Calculations on BaYAgSe3 (space group Cmcm) with r²SCAN+rVV10 yield a band centre from the valence band top (filled shells, Se 4p) of -2.25 eV.
Calculations on RbCuHfSe<sub>3</sub> (space group P2<sub>1</sub>/m) with r²SCAN+rVV10 yield a band centre from the valence band top (filled shells, Se 4p) of -3.32 eV.